* Al(OH)F(H2O)-NHAl(OH)2(H2O) dissolved in water, pre-attack state, target bond denoted by the dash: ωB97M-V/SMD//B3LYP-D4 Wiberg index of the scissile Al–N bond to the leaving group 0.45, IAO charge on the central Al atom 1.60 e, IAO-derived partial atomic charge on the N being displaced -1.07 e, highest occupied molecular orbital (HOMO) energy -10.970 eV, E(LUMO) (may correspond to a diffuse state) 0.445 eV